DFT results

We ran r2SCAN+rVV10 on KHg2Cl5 (#11) and found that its total (electronic + ionic) dielectric constant is 11.0. We ran r2SCANh on AgCd2AlS4 (I-42m) and found that its total (electronic + ionic) dielectric constant is 8.2. When ordered Bi2Te2.5S0.5 (#166) is calculated with r2SCAN+rVV10, the total (electronic + ionic) dielectric constant is 70.0. We ran r2SCAN+U on KBaCoF6 (#216) and found that its total (electronic + ionic) dielectric constant is 7.3. We ran r2SCAN, with HSE06's ε∞ on Gd2GaSbO7 (#74) and found that its total (electronic + ionic) dielectric constant is 22.1. When BiGaTeO6 (#163) is calculated with DFT (r2SCAN), the total (electronic + ionic) dielectric constant is 24.4. We ran r2SCAN0 on SNAS (Sr3Al3NbSi2O14) and found that its total (electronic + ionic) dielectric constant is 10.8. Experimentally, LiTaO3 (R3c) has a static permittivity of 43 (298 K). We ran hybrid DFT (HSE06) on LiNbO3-type LiTaO3 and found that its total (electronic + ionic) dielectric constant is 37.9. When K2SeS2 (#36) is calculated with r2SCAN+rVV10, the total (electronic + ionic) dielectric constant is 7.5. When ordered Mg0.5Zn0.5SiP2 (#82) is calculated with r2SCANh, the total (electronic + ionic) dielectric constant is 10.2. We ran r2SCAN, with HSE06's ε∞ on Mn3O4 (I41/amd) and found that its total (electronic + ionic) dielectric constant is 11.3. When RhBO3 (#167) is calculated with PBE0, the total (electronic + ionic) dielectric constant is 7.0. When MgZrO3 (R-3) is calculated with DFT (r2SCAN), the total (electronic + ionic) dielectric constant is 15.2. When LaZrSbO6 (Pna21) is calculated with r2SCANh, the total (electronic + ionic) dielectric constant is 16.2. We ran DFT (r2SCAN) on Ca3GaN3 (P63/m) and found that its total (electronic + ionic) dielectric constant is 13.6. When Mg2CdO3 (#71) is calculated with r2SCAN0, the total (electronic + ionic) dielectric constant is 17.1. We ran r2SCAN+rVV10 on BiScTe3 (#160) and found that its total (electronic + ionic) dielectric constant is 34.4. As measured, CaGa2O4 (phase not stated) has a static permittivity of 10.6 (ceramic, microwave frequency, sintered at 1275 C). We ran r2SCAN0 on calcium-ferrite-type CaGa2O4 (Pnma) and found that its total (electronic + ionic) dielectric constant is 13.3. Measurements on ZrO2 (P21/c) find a static permittivity of 25 (monoclinic). We ran PBE0 on monoclinic ZrO2 (#14) and found that its total (electronic + ionic) dielectric constant is 19.2. Experiment gives La3Ga5SiO14 (langasite, P321) a static permittivity of 18.92 (single crystal, in the basal plane). When La3Ga5SiO14 (#143) is calculated with r2SCANh, the total (electronic + ionic) dielectric constant is 24.5. We ran DFT (r2SCAN) on LaGeBO5 (P31) and found that its total (electronic + ionic) dielectric constant is 11.5. When Sc2GeO5 (#15) is calculated with DFT (r2SCAN), the total (electronic + ionic) dielectric constant is 11.3. When gamma-Ca2SiO4 (#62) is calculated with DFT (r2SCAN), the total (electronic + ionic) dielectric constant is 7.6. We ran DFT (r2SCAN) on GaNb3O9 (#26) and found that its total (electronic + ionic) dielectric constant is 34.2.